First-principles data

Formula  System  Method  Remark  Result
amorphous SiO2 surface at a coverage of 4.1 OH per nm²  F atom (in F5W; bonded to W; one of 5 alike) of reacted WF6 (split into F5W (on O) and F (on Si)), coverage = 0.69/nm2  HSE06 ΔSCF on r²SCAN+rVV10 geometries  not checked against measurements; one small patch, and a learned potential made the glass; the surface is metastable, as it has a lower form; other products may be lower; less sure, as electrons probably drifted into a level that the hole pulls down  F 1s binding energy shift relative to F bonded to W in gas-phase WF6 -1.24 eV
clean (010)-oriented NiSi surface (Pnma convention, b shorter than a and c)  F atom (bonded to Si of the surface; one of 2 alike) of reacted octafluorocyclobutane (split into C4F6 (with no bond to the surface) and 2 × F (on Si)), coverage = 0.89/nm2  r²SCAN ΔSCF on r²SCAN+rVV10 geometries  not checked against measurements; the thin slab distorts; the surface is metastable, as it has a lower form; other products may be lower  chemical shift of the fluorine 1s binding energy relative to fluorine bonded to carbon in C4F8 vapour, corrected by adding the work function of the adsorbate-free surface -4.98 eV; F 1s XPS shift due to initial-state effects, relative to C-bound F in C4F8 vapor, after adding the work function of the surface without adsorbate -2.05 eV; F 1s final-state shift (screening part only) vs. C-bonded F in C4F8(g), after adding the adsorbate-free surface work function -2.93 eV